First-principles data

| Crystal | Symmetry | Functional | Bulk modulus B [GPa] | experiment |
|---|---|---|---|---|
| RbTi2(PO4)3 | R-3c | rVV10 | 116 | bulk modulus 104 GPa (R-3c, single crystal, high-pressure single-crystal XRD) |
| yttrium iron garnet (YIG) | - | HSE06+D3 | 173 | bulk modulus 163.97 GPa (garnet, cubic, 293 K, adiabatic, from single-crystal elastic constants, ultrasonic pulse) |